Computed values

- α-cristobalite SiO2(101) with 4.9 NH2 per nm², etch step (*O)3Si(NH2) + HF(g) + HF(g) → (*O)2SiF(NH2) + *OH + HF(g) (HF breaking the Si-O back bond, with a second HF as the proton's relay), 1.63 nm² cell: rev-vdW-DF2//r2SCAN+rVV10 (remark: r2SCAN+rVV10 missed its lab check on barriers; a higher saddle may lie on the way; the surface is metastable, as it has a lower form) Ea (from the adsorbed state) 1.52 eV, relative TS energy (separated reactants = 0) 0.13 eV, backward barrier from the surface-bound products 0.22 eV
- Ge(001)-(2×1) with all other surface sites capped by H, reaction I* + H* → HI(g) (recombinative desorption) at neighbouring atoms of two dimers in one row (Ge-I and Ge-H), cell cross-section 2.56 nm² parallel to the surface: HSE06-D3(BJ)//r2SCAN+rVV10 (remark: r2SCAN+rVV10 missed its lab check on barriers; no saddle was found) barrier height 2.78 eV
- β-Si3N4(0001) substrate with reactive-site densities of 6.0 NH2/nm² and 6.0 NH/nm², reaction N-H* + Co(iPr-amd)2 → N-Co(iPr-amd)* + HiPr-amd (first ligand exchange; iPr-amd = N,N'-diisopropylacetamidinato), cell cross-section 1.50 nm² parallel to the surface: r2SCAN+rVV10 (remark: this method missed its lab check on barriers; a higher saddle may lie on the way) Ea from the adsorbed state 0.53 eV, backward barrier from the adsorbed products 0.12 eV, energetic span of the reaction path, desorption included (largest rise from any state to a later one) 1.42 eV
- H-Si(110) surface with each top Si atom singly terminated, etch step (*Si)(*SiH)2SiF + HF(g) + NH3(g) → (*SiH)2SiF2 + *SiH + NH3(g) (HF breaking the Si-Si back bond, with NH3 as the proton's relay), computational cell spanning 1.25 nm² in the surface plane: r2SCAN+rVV10 (remark: this method missed its lab check on barriers; the saddle may be that of another motion) Ea (from the adsorbed state) 1.13 eV, relative TS energy (separated reactants = 0) 0.14 eV, backward barrier from the surface-bound products 1.34 eV, overall reaction barrier, taken as the greatest climb from any state to a later one on the energy profile including desorption 1.13 eV
- Ge(001)-(2×1) with all other surface sites capped by H, reaction SiH3Cl(g) → SiH3* + Cl* (dissociative adsorption; SiH3 goes to the Ge atom and Cl to the Sn atom) at the two atoms of one dimer (bare Ge and bare Sn), cell cross-section 2.56 nm² parallel to the surface: r2SCAN+rVV10 (remark: this method missed its lab check on barriers; a lower path may exist) Ea from the adsorbed state 0.65 eV, saddle-point energy relative to the separated reactants 0.16 eV, ΔE‡_rev 1.64 eV, max(Ej − Ei) over all states i and later states j of the reaction path 0.65 eV
- otherwise clean GaP(110), reaction Cl* + H* → HCl(g) (recombinative desorption) at two bonded surface atoms (Ga-Cl and P-H), calculated in a cell of 1.25 square nanometers: RPBE//r2SCAN+rVV10 (remark: r2SCAN+rVV10 missed its lab check on barriers) activation energy Ea 1.36 eV, backward activation energy from the adsorbed product complex 0.33 eV, overall barrier for reaction and desorption, taken as the largest uphill energy difference from any earlier to any later state 1.36 eV
- AlAs(110) (clean surface), reaction Si2H6(g) → SiH3* + SiH3* (dissociative adsorption; SiH3 goes to the Al atom and SiH3 to the As atom) at two bonded surface atoms (bare Al and bare As), calculated in a cell of 1.36 square nanometers: rev-vdW-DF2//r2SCAN+rVV10 (remark: r2SCAN+rVV10 missed its lab check on barriers) activation energy Ea measured from the adsorbed state 1.29 eV, relative energy of the TS (separated reactants = 0) 0.57 eV, barrier ΔE‡ to the back reaction 1.50 eV, overall barrier Eb (biggest climb from any state to a downstream state in the energy diagram) 1.29 eV
- clean GaAs(111)B-(2×2) surface, reaction Ga(C2H5)3(g) → Ga(C2H5)2* + C2H5* (dissociative adsorption) at two atoms of one trimer (bare As and bare As), cell cross-section 1.66 nm² parallel to the surface: ωB97M-V//r2SCAN+rVV10 (remark: r2SCAN+rVV10 missed its lab check on barriers) Ea from the adsorbed state 1.55 eV, saddle-point energy relative to the separated reactants 0.71 eV, max(Ej − Ei) over all states i and later states j of the reaction path 1.55 eV